A15 V3Al, beryllium on the aluminum site, 1/8 substitution by PET-MAD-S 1.6 (machine-learned potential) → substitution energy 0.57 eV
Ga1 Si1 Sr1 in #109, yttrium on the strontium site, 1/10 substitution by PBEsol → substitution energy -0.66 eV
PtN2 in Pa-3, W substituting for Pt, 1 in 8 by PET-OMat-S (machine-learned potential) → substitution energy 0.93 eV
B2 Fe1 W2 in #127, selenium on the boron site, 1/12 substitution by r²SCAN → substitution energy 5.42 eV
S2 Se2 Ta1 W1 in #160, tellurium on the selenium site (next to 3 W), 1/8 substitution by r²SCAN (remark: doubtful: it includes the strain energy of another functional's geometry) → substitution energy 0.81 eV
Br6 Mg2 Ni1 in #12, tellurium on the bromine site (next to 2 Mg and 1 Ni), 1/18 substitution by HSE06 (remark: doubtful: it includes the strain energy of another functional's geometry) → substitution energy 2.74 eV
Cl1 H1 Ni1 O1 in #8, antimony on the nickel site, 1/9 substitution by r²SCAN (remark: doubtful: it includes the strain energy of another functional's geometry) → substitution energy 2.05 eV
PbS2 in Pa-3, Al substituting for Pb, 1 in 16 by r²SCAN → substitution energy -0.10 eV
Ge1 S2 Sc3 in #164, cobalt on the germanium site, 1/4 substitution by r²SCAN → substitution energy 2.61 eV
Hf3Ti2N5 in I4/mmm, Ta substituting for Hf (site 2 of 2), 1 in 15 by PBEsol → substitution energy 1.38 eV
Au1 Ga5 Te8 in #5, iodine on the tellurium site (site 2 of 4), 1/16 substitution by WC (remark: doubtful: it includes the strain energy of another functional's geometry) → substitution energy 0.15 eV
anticotunnite Mg2Si, copper on the magnesium site (12-fold site), 1/16 substitution by r2SCAN+SOC (remark: doubtful: it includes the strain energy of another functional's geometry) → substitution energy 0.33 eV
Ge5 Si1 Ta10 in #22, vanadium on the tantalum site (4-fold site), 1/20 substitution by MACE-MPA-0 (machine-learned potential) → substitution energy -0.29 eV
Ti4Co7Ge6 in Im-3m, Al substituting for Ge, 1 in 12 by HSE06 → substitution energy -0.23 eV
chalcopyrite CuAlS2, germanium on the copper site, 1/10 substitution by PBEsol → substitution energy 3.08 eV
Al3 Cu1 Pt4 in #12, tin on the aluminum site (next to 4 Al and 8 Pt), 1/12 substitution by BEEF-vdW → substitution energy 2.40 eV
Hf1 N4 Ti2 Zr1 in #166, tungsten on the hafnium site, 1/4 substitution by r²SCAN → substitution energy 3.65 eV
Ni1 Ru1 Sc2 in #225, magnesium on the scandium site, 1/16 substitution by r²SCAN → substitution energy 1.03 eV
Co1 Cr1 Fe1 O4 in #74, nickel on the iron site, 1/4 substitution by HSE06 (remark: not the ground state; doubtful: it includes the strain energy of another functional's geometry) → substitution energy 3.02 eV
MgScCrS4 in Imma, Ti substituting for Sc, 1 in 4 by PBEsol → substitution energy 1.56 eV
Co2PtCu5 in Cmmm, Ru substituting for Co (next to 2 Co and 10 Cu), 1 in 8 by r²SCAN → substitution energy 0.49 eV
NbVMo3 in C2/c, Fe substituting for Mo (next to 7 Mo, 6 Nb and 1 V), 1 in 18 by PET-OMat-S (machine-learned potential) → substitution energy 0.72 eV
LaZr4Se8 in R-3m, W substituting for Zr (site 2 of 2), 1 in 16 by r²SCAN → substitution energy 4.26 eV
Br2 I1 Zr1 in #38, selenium on the bromine site (site 1 of 3), 1/16 substitution by HSE06+D3(BJ) (remark: doubtful: it includes the strain energy of another functional's geometry) → substitution energy 0.58 eV
Ba1 Ni3 in #194, lanthanum on the barium site, 1/8 substitution by HSE06 → substitution energy -0.81 eV
Sr2LaTaO6 in P21/c, Sc substituting for La, 1 in 4 by r²SCAN (remark: doubtful) → substitution energy -0.66 eV
Hf1 O4 Zr1 in #109, tantalum on the hafnium site, 1/4 substitution by HSE06 (remark: doubtful) → substitution energy 3.41 eV
1T-SnSe2 in P-3m1, P substituting for Se, 1 in 18 by MS-B86bl (remark: doubtful: it includes the strain energy of another functional's geometry) → substitution energy 2.08 eV
Al2 Nb1 Ti1 in #119, tin on the aluminum site (site 1 of 2), 1/18 substitution by LDA (remark: doubtful: it includes the strain energy of another functional's geometry) → substitution energy 0.26 eV
As8 Ga3 In5 in #25, tin on the arsenic site (site 1 of 6), 1/16 substitution by SevenNet-0 (machine-learned potential) → substitution energy 0.79 eV
Ba2 Ga3 Ge1 Zn4 in #21, mercury on the gallium site (5-fold site), 1/9 substitution by PET-OMAD-S (machine-learned potential) → substitution energy 0.01 eV
kesterite Cu2ZnSnSe4, platinum on the tin site, 1/5 substitution by PBEsol → substitution energy 1.59 eV